First-principles data

compound & system & method & remark & coverage-induced change in adsorption energy from the clean surface (positive if weaker) [eV] \\
\hline
BH2/Mo(321) with 1.8 acac nm⁻² preadsorbed & 1.67 nm² cell, acac: acetylacetonate & r²SCAN+rVV10//rev-vdW-DF2 & the same calculation in rev-vdW-DF2 missed its lab check on clean surfaces; the layer has a lower arrangement that the search missed; the clean surface's cell may differ in width & -0.04 \\
RhCl(CO)2 adsorbed on Rh(211) with a precoverage of 7.5 CH3 nm⁻² & slab cell with a surface area of 1.07 nm² & rev-vdW-DF2 & this method missed its lab check on clean surfaces; the layer rearranges into a higher form than its reference, and a lower one may exist; an adsorbed state may be short-lived; it may split as it lands & 2.40 \\
Al(dmap)(CH3)2 adsorbed on Al/Ni-terminated NiAl(110) precovered with 2.4 dmap per nm² & 1.64 nm² cell, dmap: 1-dimethylamino-2-propoxide & rev-vdW-DF2 & this method missed its lab check on clean surfaces; the layer has a lower arrangement that the search missed; it binds differently on the clean surface & 0.90 \\
adsorbed CH3O on chd-precovered (1.2 nm⁻²) Ru(10-15) & 1.69 nm² cell, chd: 1,3-cyclohexadiene & RPBE//rev-vdW-DF2 & the same calculation in rev-vdW-DF2 missed its lab check on clean surfaces; the clean surface's cell may differ in width & 0.22 \\
SiH2I2 adsorbed on Si-terminated tetragonal MoSi2(112) precovered with 2.4 (CH3)3CN per nm² & 1.65 nm² cell & rev-vdW-DF2 & this method missed its lab check on clean surfaces; the clean surface's cell may differ in width & 0.21 \\